[r2SCAN+SOC] IrPTe in Pbca, electrons (remark: The undoped crystal's own electrons and holes change the coefficient by 10 μV/K or more up to 10¹⁸ per cm³ at 900 K, and the second set's often at heavier doping and lower temperature too. Those values hang on the gap, and on giving electrons and holes the same relaxation time. r2SCAN usually makes a gap too narrow. HSE06 gives these bands a gap of 1.54 eV): Seebeck coefficient at 600 K (doping 1e+18 per cm³) = -582 μV/K, Seebeck coefficient at 600 K (doping 1e+19 per cm³) = -385 μV/K, Seebeck coefficient at 600 K (doping 1e+20 per cm³) = -199 μV/K, Seebeck coefficient at 600 K (doping 1e+21 per cm³) = -75 μV/K